Computed values

When tetragonal Ba$_2$PdO$_4$ (#139) is calculated with r2SCAN (remark: the magnetic order is undecided), the largest atomic moment is 0.09 μB, the magnetisation is 0.02 T, the size of the spin polarisation at Fermi level is 5 % and the lead of parallel spins over the best other order is 0.0 meV per magnetic atom. When monoclinic NiRuS$_4$ (#14) is calculated with r2SCAN, the formation energy is -0.6 eV/atom. We ran r2SCAN on Sc3ZnN (Pm-3m) and found that its volume is 17 Å³/atom. When the (20$\bar{1}$) surface of monoclinic HfTa$_{11}$Si$_{24}$ (#5) is calculated with r2SCAN, the surface energy is 2.2 J/m2. When trigonal CoSi$_{35}$C$_{36}$ (#156) is calculated with r2SCAN, the formation energy is -0.2 eV/atom. We ran r2SCAN on monoclinic Ca$_2$CuGe (#11) and found that its formation energy is -0.5 eV/atom. When orthorhombic Ba$_2$CdAs$_2$ (#36) is calculated with r2SCAN+rVV10, the shear modulus is 23 GPa and the Young's modulus is 58 GPa. We ran DD-r2SCANH with spin-orbit coupling on monoclinic InB$_3$O$_6$ (#5) and found that its calculated band gap is 7.6 eV. When tetragonal BaNd$_2$ZnO$_5$ (#140) is calculated with derived from a search for surface states (r2SCAN) (remark: may differ on a face or cut of like energy; 4f levels left out), the share of the crystal's semilocal gap that the face keeps is 100 %. We ran HSE06 on monoclinic Cu$_2$HgGeS$_4$ (#7) and found that its formation energy is -0.4 eV/atom. We ran PBEsol on monoclinic Sr$_7$Mg$_{16}$RhP$_{16}$ (#8) and found that its volume is 22 Å³/atom. We ran r2SCAN on hexagonal Ca$_2$Co$_2$Br (#194) and found that its volume is 22 Å³/atom. When the (101) surface of Y2CuS (Cmcm) is calculated with r2SCAN, the surface energy is 1.0 J/m2. We ran r2SCAN on triclinic Sr$_{16}$BeZn$_7$P$_{16}$ (#1) and found that its calculated band gap with spin-orbit coupling is 0.57 eV. We ran HSE06 on tetragonal KCdAs (#129) and found that its calculated least direct gap is 0.83 eV and its calculated band gap with spin-orbit coupling is 0.73 eV. When the (001) surface of layered perovskite distrontium iridium tetroxide is calculated with r2SCAN, the surface energy is 0.7 J/m2. We ran r2SCAN, without spin-orbit coupling, over all directions on tetragonal AgMg$_2$AlS$_4$ (#121) and found that its electron effective mass is 0.27 m_e. We ran r2SCAN+rVV10 on orthorhombic TlBa$_3$OTe (#63) (spin-paired calculation) and found that its calculated band gap is 0.0 eV. When cubic Ca$_6$TiO$_8$ (#225) is calculated with HSE06, the calculated least direct gap is 5.20 eV. When trigonal Bi$_3$SbTe$_2$ (#164) is calculated with r2SCAN+rVV10, the density is 8.11 g/cm³, the energy above competing phases is 7 meV/atom, the cohesive energy is 2.73 eV/atom and the states at Fermi level is 0.03 per eV per atom. We ran r2SCAN on GdCoAl5 (P4/mmm) and found that its volume is 17 Å³/atom. We ran r2SCAN on the (11-22) surface of BaPtTeO6 (P312) and found that its surface energy is 1.1 J/m2. When cubic Ca$_6$Sn$_2$NF (#225) is calculated with r2SCAN, the shear modulus is 43 GPa and the Young's modulus is 100 GPa. When RbSbCl6 (C2/c) is calculated with HSE06, the calculated least direct gap is 3.40 eV.